Simulation summary

When C6H14N4O4S2 (space group P-1) (at p = 1 GPa) is calculated with HSE06+D3, the distance from oxygen to the furthest atom in its first coordination sphere is 1.437 angstrom and the relative volume change is -7.647 %.
We ran r2SCAN+D3(BJ) on C3H20N4O10 (space group Fmm2) and found that its distance from oxygen to the furthest atom in its first coordination sphere is 1.289 angstrom.
We ran DFT (r2SCAN) on Ta6O (space group C2/m) (at p = 6 GPa) and found that its distance from oxygen to the furthest atom in its first coordination sphere is 2.303 angstrom and its relative volume change is -2.573 %.
When C20H20F6O4PS12 (space group P-1) (at p = 1.5 GPa) is calculated with r2SCAN+D3(BJ), the distance from oxygen to the furthest atom in its first coordination sphere is 1.439 angstrom and the relative volume change is -8.001 %.
When C14H12N2O4 (space group P-1) (biaxial ε_∥ = +0.8%, (001) plane) is calculated with HSE06+D3, the distance from oxygen to the furthest atom in its first coordination sphere is 1.226 angstrom and the out-of-plane strain normal to (001) is -1.035 %.
We ran r2SCAN+D3(BJ) on C5H4N2O2 (space group P2_1/m) (at p = 3 GPa) and found that its distance from oxygen to the furthest atom in its first coordination sphere is 1.222 angstrom and its relative volume change is -11.84 %.
When RuO2 (space group C2/m) (+1% biaxial strain in the (001) plane) is calculated with DFT (r2SCAN), the distance from oxygen to the furthest atom in its first coordination sphere is 2.004 angstrom and the out-of-plane strain normal to (001) is -1.574 %.
When Mg3SnSi2O8 (space group C2/m) (biaxial ε_∥ = +1%, (100) plane) is calculated with hybrid DFT (HSE06), the distance from oxygen to the furthest atom in its first coordination sphere is 1.663 angstrom and the out-of-plane strain normal to (100) is -1.318 %.